Relaxed structures from a DFT study of these cases:
- B on Si's site with added H near the interface of SiO2 on Si(001)
- B on Si's site near the interface of SiO2 on Si(001)

They can include metastable forms and reference structures, such as a clean host or a free molecule. Learned potentials proposed many of the starting structures, and made any amorphous part.

A periodic cell (BH7O86Si165, charge +2), relaxed in r2SCAN:
259
Lattice="12.1738 0 0 0 12.1738 0 -0.3008 0.1299 29.8115" pbc="T T T"
O 0.966 8.324 0.011
O 5.971 6.063 0.108
Si 9.362 11.245 0.101
O 3.813 1.391 0.233
Si 2.464 8.948 0.382
Si 2.26 0.934 0.522
O 10.402 10.064 0.474
Si 4.482 5.548 0.622
Si 11.723 7.67 0.616
Si 7.112 10.569 0.61
Si 5.299 1.924 0.684
Si 11.895 3.908 0.721
Si 7.464 6.614 0.654
Si 9.545 3.274 0.886
O 9.89 0.277 1.035
Si 2.316 10.983 1.692
Si 3.514 7.336 1.831
Si 6.111 0.072 1.925
Si 7.194 8.589 1.921
Si 10.892 9.425 1.921
Si 1.098 2.438 1.953
Si 8.402 4.958 2.032
Si 12.092 5.862 1.996
Si 4.814 3.735 2.076
Si 9.652 1.383 2.217
Si 4.168 11.557 3.141
Si 5.32 8.004 3.234
Si 0.502 10.409 3.155
Si 2.91 3.132 3.309
Si 1.755 6.638 3.254
Si 9.025 9.082 3.326
Si 7.794 0.679 3.436
Si 6.634 4.277 3.412
Si 10.232 5.546 3.387
Si 11.566 1.782 3.452
Si 3.535 1.211 4.572
Si 5.971 6.169 4.649
Si 1.109 8.547 4.552
Si 4.739 9.796 4.633
Si 10.857 3.673 4.709
Si 2.339 4.905 4.728
Si 8.43 10.952 4.678
Si 12.109 12.104 4.726
Si 7.189 2.469 4.797
Si 9.629 7.335 4.766
Si 1.76 0.601 6.02
Si 5.312 1.829 6.029
Si 4.177 5.518 6.039
Si 11.5 7.965 6.019
Si 2.913 9.154 5.974
Si 6.577 10.36 6.013
Si 9.042 3.067 6.089
Si 0.499 4.301 6.056
Si 7.778 6.724 6.063
Si 10.243 11.554 6.053
Si 9.643 1.224 7.414
Si 1.117 2.443 7.378
Si 4.744 3.666 7.393
Si 8.397 4.894 7.427
Si 12.068 6.131 7.402
Si 3.534 7.344 7.381
Si 7.176 8.546 7.415
Si 10.859 9.75 7.425
Si 2.338 10.959 7.392
Si 5.959 12.184 7.389
Si 7.785 0.633 8.741
Si 11.467 1.853 8.755
Si 2.927 3.067 8.752
Si 6.565 4.266 8.765
Si 10.242 5.513 8.76
Si 1.724 6.716 8.754
Si 5.352 7.93 8.768
Si 9.017 9.13 8.768
Si 0.506 10.389 8.767
Si 4.141 11.566 8.764
Si -0.1 0.048 10.128
Si 3.529 1.237 10.113
Si 7.181 2.451 10.124
Si 10.866 3.686 10.12
Si 2.329 4.886 10.123
Si 5.934 6.087 10.132
Si 9.604 7.297 10.145
Si 1.094 8.538 10.098
Si 4.743 9.749 10.131
Si 8.399 10.98 10.088
Si 10.214 11.603 11.439
Si 1.71 0.662 11.505
Si 5.342 1.851 11.476
Si 9.019 3.091 11.454
Si 0.536 4.265 11.498
Si 4.127 5.487 11.534
Si 7.761 6.682 11.5
Si 11.457 7.91 11.472
Si 2.904 9.113 11.473
Si 6.573 10.394 11.46
Si 9.62 1.265 12.788
Si -0.049 6.095 12.838
Si 7.136 8.549 12.787
Si 10.8 9.755 12.762
Si 2.296 10.953 12.777
Si 5.963 12.215 12.832
Si 1.145 2.477 12.931
Si 4.729 3.641 12.885
Si 8.372 4.857 12.883
Si 3.475 7.313 12.891
Si 10.279 5.514 14.136
Si 8.953 9.19 14.122
Si 0.454 10.323 14.107
Si 4.106 11.54 14.135
Si 7.791 0.741 14.165
Si 11.416 1.851 14.177
Si 5.325 7.989 14.189
Si 6.532 4.224 14.28
Si 2.99 3.025 14.367
Si 1.71 6.645 14.354
Si 9.691 7.387 15.415
Si 8.344 11.055 15.432
Si -0.156 12.143 15.441
Si 10.698 3.654 15.506
Si 5.981 6.18 15.478
Si 3.568 1.084 15.624
Si 1.035 8.556 15.567
Si 4.726 9.793 15.578
Si 7.069 2.378 15.746
Si 2.482 4.865 15.776
H 11.862 3.926 16.389
Si 7.932 6.591 16.682
Si 1.732 0.173 16.803
Si 6.424 10.925 16.788
Si 10.239 11.396 16.762
Si 8.779 3.531 16.892
Si 11.233 8.426 16.886
Si 2.772 9.417 16.893
Si 5.504 1.026 17.003
Si 4.364 5.624 17.049
O 8.231 5.059 17.159
O 10.69 9.904 17.277
B 1.339 4.606 17.448
O 2.24 10.887 17.383
O 0.681 5.773 17.678
H 4.862 4.418 17.78
H 9.988 0.091 17.94
O 7.827 7.632 17.922
O 1.232 1.026 18.092
O 3.045 8.467 18.207
O 6.918 10.181 18.174
O 11.373 7.73 18.342
O 9.187 3.058 18.402
O 1.341 3.637 18.397
Si 4.147 7.354 18.688
O 10.506 5.314 18.813
Si 11.806 6.256 18.827
Si 7.038 8.704 18.84
O 5.528 8.15 18.982
Si 1.682 2.211 19.089
Si 4.679 1.293 19.238
O 3.28 2.135 19.315
Si 9.706 4.11 19.541
O 4.411 11.961 19.814
O 5.725 2.087 20.178
O 0.388 6.29 20.223
O 3.738 6.741 20.155
O 7.856 8.823 20.217
O 0.834 2.023 20.45
O 8.48 4.733 20.367
O 10.749 3.36 20.476
H 2.164 11.06 20.586
O 6.108 5.739 20.759
O 8.095 1.479 21.076
H 2.423 7.941 21.139
O 8.766 11.138 21.114
Si 3.507 11.378 21.063
O 10.673 0.835 21.159
Si 11.577 2.189 21.19
Si 4.752 6.36 21.394
Si 6.644 2.034 21.51
Si 7.337 4.962 21.471
Si 8.138 9.712 21.546
Si 9.179 0.424 21.652
Si 0.527 6.943 21.691
O 4.19 10.054 21.688
O 1.692 8.055 21.754
O 6.82 3.543 22.06
O 11.306 7.649 22.07
O 3.442 0.353 22.202
O 5.124 7.694 22.214
O 4.053 5.239 22.317
O 6.723 9.867 22.299
O 9.183 9.037 22.554
Si 5.257 9.26 22.595
O 5.946 1.112 22.657
O 11.807 2.67 22.715
O 0.79 5.68 22.663
O 7.827 5.869 22.722
Si 4.412 1.15 23.214
O 3.949 2.691 23.162
O 9.998 4.585 23.206
Si 10.39 8.241 23.246
O 9.061 0.505 23.265
Si 3.91 4.234 23.579
Si 8.971 5.659 23.849
Si 11.024 3.515 23.853
O 9.748 7.043 24.137
Si 1.099 5.298 24.191
O 11.299 9.155 24.235
O 5.009 9.435 24.195
O 2.486 4.499 24.282
O 11.327 0.234 24.453
Si 9.875 0.928 24.585
O 4.294 0.469 24.69
O 10.114 2.517 24.737
O 5.068 4.516 24.685
O -0.065 4.312 24.752
O 1.167 6.657 25.048
O 1.735 12.003 24.956
O 4.813 7.058 25.135
O 8.365 5.107 25.237
Si 5.453 8.508 25.451
O 7.08 8.486 25.604
Si 0.254 12.157 25.593
Si 3.123 0.117 25.753
Si 11.201 9.387 25.842
O 9.088 0.445 25.892
Si 4.954 5.625 25.858
O 9.609 9.437 26.118
O -0.211 10.757 26.302
Si 1.134 7.384 26.483
O 2.276 8.533 26.503
O 0.334 1.322 26.55
O 11.881 8.143 26.648
Si 8.087 9.265 26.613
O 2.934 1.407 26.732
Si 7.748 5.072 26.719
O 3.338 11.021 26.733
O 3.682 5.258 26.77
O 6.282 5.747 26.764
O 7.465 10.749 26.814
O 4.838 8.978 26.882
O 7.463 3.55 27.172
Si 3.343 9.491 27.242
Si 8.288 12.095 27.167
Si 1.571 1.938 27.433
O 1.747 3.558 27.608
O 1.395 6.226 27.612
O 7.269 1.027 27.745
O 8.741 5.867 27.737
Si 2.477 5.013 27.8
O 8.174 8.473 28.025
Si 7.283 2.509 28.379
O 9.328 11.74 28.36
Si 8.738 7.142 28.763
O 3.026 9.392 28.841
O 1.276 1.229 28.873
H -0.159 4.274 29.13
O 5.892 2.607 29.233
H 6.013 10.484 29.187
O 8.552 2.78 29.344
O 3.155 5.142 29.277
O 10.266 7.402 29.319

A periodic cell (BH7O86Si165), relaxed in r2SCAN:
259
Lattice="12.1738 0 0 0 12.1738 0 -0.3008 0.1299 29.8115" pbc="T T T"
O 0.971 8.336 0.001
O 5.974 6.08 0.101
Si 9.36 11.261 0.105
O 3.814 1.395 0.214
Si 2.467 8.958 0.402
Si 2.261 0.935 0.538
O 10.417 10.1 0.478
Si 4.486 5.561 0.639
Si 11.731 7.688 0.632
Si 7.116 10.575 0.625
Si 5.293 1.928 0.698
Si 11.909 3.917 0.732
Si 7.463 6.628 0.666
Si 9.56 3.293 0.89
O 9.875 0.315 1.011
Si 2.322 10.991 1.679
Si 3.519 7.348 1.826
Si 6.113 0.085 1.925
Si 7.204 8.598 1.931
Si 10.907 9.441 1.922
Si 1.114 2.441 1.951
Si 8.412 4.974 2.033
Si 12.1 5.877 1.983
Si 4.822 3.743 2.069
Si 9.658 1.403 2.218
Si 4.171 11.566 3.148
Si 5.326 8.016 3.242
Si 0.513 10.425 3.165
Si 2.918 3.146 3.316
Si 1.762 6.648 3.26
Si 9.039 9.099 3.332
Si 7.803 0.693 3.437
Si 6.642 4.29 3.411
Si 10.245 5.561 3.388
Si 11.578 1.789 3.451
Si 1.12 8.555 4.545
Si 3.54 1.224 4.565
Si 5.987 6.184 4.645
Si 4.746 9.808 4.632
Si 10.87 3.684 4.697
Si 2.357 4.923 4.723
Si 8.436 10.965 4.675
Si 12.118 12.115 4.727
Si 7.198 2.486 4.791
Si 9.646 7.348 4.763
Si 1.773 0.613 6.023
Si 5.323 1.837 6.026
Si 4.192 5.534 6.04
Si 11.516 7.974 6.022
Si 2.924 9.159 5.978
Si 6.587 10.371 6.018
Si 9.056 3.076 6.083
Si 0.515 4.31 6.051
Si 7.794 6.738 6.065
Si 10.254 11.56 6.054
Si 9.655 1.232 7.406
Si 1.133 2.458 7.375
Si 4.761 3.681 7.383
Si 8.418 4.904 7.42
Si 12.092 6.139 7.398
Si 3.557 7.355 7.387
Si 7.192 8.56 7.418
Si 10.87 9.756 7.424
Si 2.348 10.968 7.387
Si 5.972 12.195 7.387
Si 7.805 0.643 8.744
Si 11.481 1.861 8.75
Si 2.945 3.082 8.748
Si 6.58 4.277 8.76
Si 10.261 5.521 8.755
Si 1.744 6.725 8.76
Si 5.376 7.935 8.781
Si 9.032 9.143 8.777
Si 0.522 10.391 8.764
Si 4.16 11.57 8.761
Si -0.089 0.052 10.119
Si 3.55 1.248 10.101
Si 7.198 2.466 10.119
Si 10.885 3.693 10.118
Si 2.358 4.897 10.129
Si 9.621 7.302 10.142
Si 1.113 8.548 10.107
Si 4.767 9.758 10.133
Si 8.42 10.996 10.104
Si 5.972 6.089 10.151
Si 1.728 0.667 11.484
Si 5.364 1.854 11.474
Si 9.025 3.122 11.457
Si 0.554 4.276 11.493
Si 4.154 5.489 11.543
Si 7.807 6.669 11.523
Si 11.467 7.91 11.464
Si 2.936 9.119 11.474
Si 6.599 10.387 11.47
Si 10.243 11.632 11.458
Si 9.636 1.315 12.799
Si -0.054 6.097 12.837
Si 7.171 8.539 12.799
Si 10.804 9.758 12.759
Si 2.325 10.973 12.77
Si 5.99 12.217 12.833
Si 1.164 2.468 12.912
Si 4.771 3.637 12.897
Si 8.444 4.865 12.947
Si 3.506 7.324 12.898
Si 8.979 9.175 14.13
Si 0.496 10.29 14.07
Si 4.144 11.53 14.14
Si 7.819 0.744 14.172
Si 11.407 2.015 14.195
Si 10.365 5.467 14.235
Si 5.366 7.956 14.189
Si 2.99 3.053 14.348
Si 6.569 4.226 14.3
Si 1.72 6.633 14.3
Si 11.787 12.128 15.208
Si 9.714 7.382 15.443
Si 8.336 11.042 15.441
Si 5.951 6.147 15.533
Si 3.715 1.133 15.609
Si 1.041 8.522 15.555
Si 4.771 9.77 15.57
Si 7.21 2.41 15.758
Si 11.097 3.783 15.767
Si 2.323 4.829 15.761
H 0.896 0.389 15.998
Si 7.938 6.579 16.671
Si 2.825 9.308 16.819
Si 6.425 10.929 16.812
Si 10.226 11.383 16.766
Si 8.981 3.57 16.876
Si 11.261 8.424 16.89
Si 2.11 0.156 16.997
Si 5.607 1.088 17.043
Si 4.249 5.538 17.025
B 0.748 4.367 17.066
O 8.306 5.055 17.132
O 10.752 9.927 17.284
O 2.291 10.781 17.349
O 0.434 5.655 17.575
H 4.795 4.343 17.739
H 10.058 0.127 17.92
O 7.855 7.62 17.93
O 1.006 3.406 18.099
O 3.065 8.399 18.168
O 6.884 10.154 18.196
O 1.388 0.814 18.262
O 9.236 3.096 18.433
O 11.44 7.777 18.37
Si 4.143 7.268 18.658
Si 11.765 6.254 18.8
Si 7.025 8.664 18.832
Si 1.596 2.25 19.016
O 10.37 5.466 18.959
O 5.532 8.064 18.962
Si 4.598 1.448 19.218
O 3.218 2.346 19.223
Si 9.659 4.164 19.586
O 4.252 12.116 19.775
O 5.626 2.184 20.226
O 0.427 6.249 20.17
O 3.711 6.718 20.15
O 7.828 8.818 20.223
O 0.79 2.088 20.416
O 8.382 4.671 20.412
O 10.726 3.457 20.536
H 2.133 11.017 20.622
O 6.062 5.735 20.817
H 2.409 7.908 21.045
O 10.615 0.901 21.116
O 8.012 1.481 21.067
O 8.745 11.158 21.106
Si 3.461 11.441 21.053
Si 11.543 2.245 21.177
Si 4.704 6.383 21.41
Si 6.576 2.054 21.53
Si 7.278 4.949 21.53
Si 8.147 9.714 21.533
Si 9.135 0.458 21.629
Si 0.546 6.904 21.637
O 1.714 8.017 21.703
O 4.269 10.172 21.652
O 11.333 7.62 22.046
O 6.766 3.537 22.147
O 3.355 0.394 22.213
O 5.066 7.748 22.185
O 6.759 9.847 22.342
O 4.006 5.284 22.362
O 9.234 9.047 22.501
O 5.882 1.09 22.645
O 0.807 5.661 22.642
Si 5.258 9.304 22.581
O 11.79 2.665 22.721
O 7.792 5.871 22.76
O 9.047 0.543 23.246
Si 4.356 1.162 23.218
O 3.929 2.713 23.178
O 9.975 4.588 23.204
Si 10.418 8.234 23.212
Si 3.888 4.255 23.606
Si 11.007 3.524 23.85
Si 8.963 5.669 23.86
O 9.751 7.054 24.109
Si 1.086 5.309 24.183
O 11.314 9.151 24.212
O 4.982 9.461 24.18
O 2.465 4.501 24.318
O 11.31 0.249 24.449
Si 9.858 0.942 24.578
O 4.261 0.471 24.688
O 10.1 2.53 24.743
O -0.088 4.332 24.743
O 5.056 4.53 24.7
O 1.146 6.676 25.026
O 1.711 12.011 24.955
O 4.809 7.075 25.119
O 8.385 5.128 25.261
Si 5.436 8.532 25.434
O 7.064 8.514 25.582
Si 0.232 12.171 25.596
Si 3.097 0.119 25.76
Si 11.189 9.389 25.82
O 9.072 0.447 25.877
Si 4.952 5.651 25.865
O 9.594 9.443 26.073
O -0.234 10.762 26.287
Si 1.121 7.389 26.474
O 2.264 8.536 26.496
O 0.322 1.331 26.556
O 11.866 8.149 26.632
Si 8.079 9.277 26.599
O 2.918 1.411 26.73
Si 7.749 5.092 26.739
O 3.313 11.022 26.731
O 3.682 5.29 26.777
O 6.288 5.782 26.754
O 7.46 10.762 26.806
O 4.823 8.994 26.866
O 7.443 3.573 27.181
Si 3.327 9.492 27.25
Si 8.283 12.106 27.169
Si 1.562 1.945 27.45
O 1.755 3.566 27.605
O 1.382 6.224 27.591
O 7.275 1.05 27.736
Si 2.477 5.025 27.81
O 8.741 5.88 27.756
O 8.177 8.478 28
Si 7.282 2.526 28.394
O 9.324 11.742 28.353
Si 8.741 7.163 28.781
O 3.024 9.389 28.84
O 1.271 1.231 28.879
H -0.162 4.284 29.135
O 5.892 2.611 29.238
H 6.026 10.488 29.195
O 8.559 2.805 29.339
O 3.154 5.164 29.279
O 10.268 7.435 29.319

A periodic cell (BH7O86Si165, charge -2), relaxed in r2SCAN:
259
Lattice="12.1738 0 0 0 12.1738 0 -0.3008 0.1299 29.8115" pbc="T T T"
O 5.981 6.063 0.096
Si 9.362 11.248 0.103
O 3.82 1.382 0.204
Si 2.468 8.951 0.397
Si 2.268 0.92 0.537
O 10.426 10.095 0.476
Si 4.49 5.547 0.633
Si 11.732 7.676 0.628
Si 7.12 10.56 0.629
Si 5.297 1.915 0.701
Si 11.915 3.904 0.733
Si 7.467 6.613 0.672
Si 9.566 3.283 0.893
O 9.872 0.315 0.991
Si 2.328 10.978 1.682
Si 3.525 7.336 1.817
Si 6.119 0.072 1.928
Si 7.211 8.582 1.935
Si 10.914 9.429 1.922
Si 1.122 2.426 1.95
Si 8.419 4.962 2.036
Si 12.107 5.866 1.979
Si 4.825 3.731 2.069
Si 9.664 1.39 2.216
Si 5.331 8 3.244
Si 0.522 10.408 3.169
Si 4.179 11.551 3.154
Si 2.925 3.13 3.32
Si 1.773 6.633 3.257
Si 9.049 9.085 3.334
Si 7.812 0.678 3.438
Si 11.586 1.77 3.449
Si 6.648 4.274 3.413
Si 10.255 5.546 3.39
Si 1.134 8.538 4.548
Si 3.549 1.21 4.573
Si 5.997 6.168 4.648
Si 4.757 9.792 4.637
Si 10.88 3.667 4.697
Si 2.368 4.908 4.725
Si 8.449 10.952 4.679
Si -0.044 12.101 4.731
Si 7.207 2.469 4.794
Si 9.659 7.334 4.766
Si 1.784 0.597 6.032
Si 5.335 1.821 6.035
Si 4.205 5.516 6.046
Si 11.533 7.956 6.026
Si 2.936 9.143 5.986
Si 6.601 10.356 6.022
Si 9.068 3.058 6.086
Si 0.525 4.293 6.054
Si 7.807 6.723 6.067
Si 10.268 11.545 6.061
Si 9.673 1.219 7.415
Si 1.145 2.444 7.385
Si 4.776 3.665 7.396
Si 8.431 4.888 7.423
Si -0.069 6.12 7.404
Si 3.57 7.336 7.393
Si 7.211 8.545 7.421
Si 10.892 9.739 7.427
Si 2.362 10.952 7.397
Si 5.987 12.179 7.397
Si 7.824 0.626 8.752
Si 11.498 1.846 8.767
Si 2.958 3.066 8.762
Si 6.601 4.261 8.771
Si 10.273 5.5 8.763
Si 1.757 6.703 8.767
Si 5.394 7.921 8.782
Si 9.057 9.122 8.778
Si 0.538 10.376 8.779
Si 4.174 11.555 8.773
Si 3.562 1.232 10.116
Si 7.228 2.451 10.133
Si 10.905 3.681 10.139
Si 2.37 4.88 10.147
Si 9.638 7.28 10.149
Si 1.127 8.524 10.114
Si 4.782 9.737 10.14
Si 8.455 10.976 10.102
Si -0.066 12.212 10.138
Si 5.99 6.079 10.156
Si 1.748 0.65 11.512
Si 5.387 1.845 11.473
Si 9.057 3.092 11.487
Si 0.573 4.253 11.527
Si 4.175 5.48 11.55
Si 7.821 6.655 11.536
Si 11.48 7.888 11.472
Si 2.948 9.1 11.481
Si 6.631 10.369 11.455
Si 10.262 11.619 11.474
Si 9.706 1.302 12.845
Si 7.182 8.529 12.81
Si 10.834 9.739 12.759
Si 2.341 10.938 12.786
Si 6.026 12.198 12.805
Si 4.781 3.63 12.896
Si -0.032 6.086 12.864
Si 3.512 7.305 12.916
Si 1.188 2.452 12.955
Si 8.464 4.849 12.961
Si 8.998 9.174 14.126
Si 0.489 10.29 14.087
Si 4.194 11.524 14.102
Si 7.841 0.737 14.155
Si 5.367 7.962 14.205
Si 11.488 1.908 14.284
Si 6.578 4.21 14.303
Si 10.385 5.439 14.258
Si 3.038 3.006 14.366
Si 1.734 6.624 14.35
Si 9.729 7.373 15.439
Si 8.378 11.052 15.433
Si -0.102 12.11 15.396
Si 5.952 6.139 15.531
Si 3.643 1.049 15.579
Si 1.071 8.55 15.576
Si 4.759 9.786 15.572
Si 7.203 2.386 15.76
Si 11.134 3.738 15.778
Si 2.325 4.778 15.781
H 1.334 1.883 16.284
Si 7.946 6.565 16.66
Si 10.299 11.397 16.713
Si 1.71 0.376 16.758
Si 6.447 10.929 16.77
Si 8.997 3.551 16.858
Si 11.27 8.437 16.883
Si 2.781 9.506 16.858
Si 5.557 1.049 16.975
Si 4.223 5.599 17.028
B 0.747 4.355 17.113
O 8.331 5.044 17.123
O 10.705 9.911 17.286
O 2.278 10.973 17.281
O 0.427 5.677 17.556
H 4.775 4.464 17.833
H 10.043 0.119 17.873
O 7.84 7.588 17.937
O 0.97 3.477 18.221
O 3.063 8.555 18.201
O 6.916 10.153 18.164
O 1.269 0.77 18.321
O 9.244 3.093 18.431
O 11.426 7.784 18.372
Si 4.106 7.376 18.627
Si 11.768 6.265 18.785
Si 7.028 8.671 18.805
Si 1.543 2.198 18.999
O 10.384 5.466 18.989
O 5.527 8.103 18.976
Si 4.564 1.408 19.148
O 3.18 2.288 19.197
Si 9.655 4.161 19.579
O 4.291 12.089 19.791
O 3.685 6.782 20.123
O 5.599 2.171 20.16
O 0.439 6.279 20.16
O 7.827 8.822 20.209
O 8.363 4.679 20.391
O 0.786 2.104 20.458
O 10.679 3.451 20.579
H 2.116 11.004 20.576
O 6.036 5.754 20.792
Si 3.438 11.432 21.016
O 10.598 0.9 21.136
O 7.986 1.485 21.053
H 2.367 7.967 21.061
O 8.725 11.166 21.121
Si 11.535 2.244 21.181
Si 4.672 6.405 21.364
Si 6.531 2.051 21.465
Si 7.244 4.946 21.491
Si 8.123 9.718 21.516
Si 9.111 0.472 21.622
Si 0.525 6.912 21.628
O 4.22 10.162 21.669
O 1.703 8.009 21.759
O 11.304 7.625 22.031
O 6.714 3.535 22.095
O 3.306 0.378 22.194
O 5.046 7.74 22.195
O 3.971 5.293 22.315
O 6.731 9.846 22.324
O 9.199 9.052 22.508
O 5.841 1.094 22.597
O 0.749 5.664 22.641
Si 5.232 9.3 22.567
O 11.769 2.651 22.742
O 7.76 5.847 22.745
O 3.892 2.713 23.145
O 9.015 0.569 23.246
Si 4.317 1.159 23.168
O 9.953 4.574 23.212
Si 10.386 8.229 23.194
Si 3.86 4.26 23.551
Si 8.932 5.657 23.84
Si 10.99 3.517 23.857
O 9.718 7.045 24.091
Si 1.06 5.306 24.17
O 11.287 9.133 24.207
O 4.977 9.458 24.177
O 2.444 4.504 24.285
O 11.281 0.24 24.451
Si 9.834 0.947 24.572
O 4.234 0.478 24.653
O 5.029 4.534 24.654
O 10.089 2.53 24.77
O -0.107 4.333 24.752
O 1.685 12.005 24.941
O 1.139 6.668 25.024
O 4.788 7.072 25.12
O 8.359 5.124 25.25
Si 5.423 8.526 25.427
O 7.051 8.498 25.591
Si 0.21 12.161 25.588
Si 3.08 0.116 25.727
Si 4.929 5.634 25.835
Si 11.174 9.373 25.811
O 9.052 0.438 25.874
O 9.581 9.429 26.081
O -0.248 10.747 26.277
Si 1.112 7.378 26.469
O 2.252 8.529 26.495
O 0.307 1.313 26.56
O 11.856 8.137 26.628
Si 8.066 9.264 26.604
O 2.904 1.402 26.71
Si 7.729 5.082 26.727
O 3.661 5.263 26.749
O 6.259 5.751 26.738
O 3.299 11.017 26.7
O 7.447 10.751 26.807
O 4.811 8.992 26.86
O 7.442 3.56 27.179
Si 3.316 9.493 27.238
Si 8.276 12.093 27.168
Si 1.554 1.928 27.445
O 1.745 3.551 27.605
O 1.377 6.213 27.588
O 7.274 1.039 27.746
O 8.717 5.879 27.743
Si 2.471 5.01 27.8
O 8.166 8.471 28.008
O 9.321 11.721 28.346
Si 7.285 2.518 28.397
Si 8.734 7.152 28.782
O 3.014 9.399 28.829
O 1.278 1.21 28.874
H -0.163 4.267 29.133
O 5.895 2.603 29.24
H 6.033 10.472 29.196
O 8.566 2.802 29.336
O 3.164 5.152 29.261
O 10.266 7.423 29.311
O 0.671 8.456 29.804
